Calculated properties

Task: estimate the r²SCAN result for a Cu-on-Ru substitution (Cu(Ru)) in Nb6RuAu (space group Pm-3) (1 in 4).
Answer: density of states within about 0.4 eV of the Fermi level 0.873 states/eV per atom

Task: estimate the r²SCAN result for ZrRh8Sb2 (space group Immm).
Answer: density of states within about 0.4 eV of the Fermi level 0.749 states/eV per atom

Q: What does MVS give for the neutral C vacancy (V(C)) (site 1 of 4) in ZrNb4CrC6 (space group P2/m) (24-atom cell) (remark: not the ground state)?
A: The density of states within about 0.4 eV of the Fermi level is 0.335 states/eV per atom and the spin polarisation near the Fermi level is 7.51 %.

Q: What does MS1 give for a Pt-on-Pd substitution (Pt(Pd)) (site 2 of 5) in HfPd12In3 (space group P4/mmm) (1 in 24)?
A: The density of states within about 0.4 eV of the Fermi level is 0.648 states/eV per atom.

Q: What does HSE12s give for the neutral N vacancy (V(N)) (next to 6 Hf) in Hf6TiN7 (space group R-3) (28-atom cell)?
A: The density of states within about 0.4 eV of the Fermi level is 0.297 states/eV per atom.

Q: What does PBEsol give for the neutral Fe vacancy (V(Fe)) (site 1 of 4) in Fe9Pt2Ni (space group P4/mmm) (48-atom cell)?
A: The density of states within about 0.4 eV of the Fermi level is 1.167 states/eV per atom, the spin polarisation near the Fermi level is -30.56 %, the net spin moment of the cell is 96.76 μB and the largest spin moment on one atom is 2.740 μB.

Task: estimate the r²SCAN result for SnPt23Al8 (space group P4/mmm).
Answer: density of states within about 0.4 eV of the Fermi level 0.420 states/eV per atom

Q: What does r²SCAN give for a Rh-on-Pt substitution (Rh(Pt)) in TiPtSe3Te (space group P3m1) (1 in 4)?
A: The density of states within about 0.4 eV of the Fermi level is 0.473 states/eV per atom.